{"compound": "CuHfS₃Tl", "space_group": "Cmcm", "system": "(110)-oriented surface, 10.6 Å thick film", "method": "sX-LDA", "electron affinity [eV]": 3.9}
{"compound": "Ru₂Si", "space_group": "Pnma", "method": "MGGAC", "N(E) within ~0.4 eV of EF [states/eV per atom]": 0.732}
{"compound": "Ba2Au6ZnGa", "space_group": "R-3m", "system": "(11-20) surface, 10.3 Å film", "method": "r²SCAN", "remark": "doubtful", "N(E) within ~0.2 eV of EF [states/eV per atom]": 0.386}
{"compound": "LaMgNi₂P₂", "space_group": "P-3m1", "system": "(11-20)-oriented surface, 4.0 Å thick film", "method": "r²SCAN", "mean nearest-neighbour (NN) spacing [angstrom]": 2.387, "vertical distance between the film's topmost and bottommost nuclei [angstrom]": 2.998, "separation of the closest pair of atoms [angstrom]": 2.228}